Computed values

We ran r²SCAN+SOC on YSiGe in P6/mmm and found that its density of states within about 0.4 eV of the Fermi energy is 0.504 states/eV per atom.